Formula	Space group	Theory	Result
CsSn	P4̄3n	r²SCAN	one-dimensional rms displacement of Cs atoms at 298 K 0.203 angstrom; one-dimensional rms displacement of Sn atoms at 298 K 0.178 angstrom
BaMnB₂O₅	P2₁/c	r2SCAN+U	one-dimensional rms displacement of Ba atoms at 0 K 0.037 angstrom; one-dimensional rms displacement of Mn atoms at 0 K 0.044 angstrom; one-dimensional rms displacement of B atoms at 0 K 0.054 angstrom; one-dimensional rms displacement of O atoms at 0 K 0.061 angstrom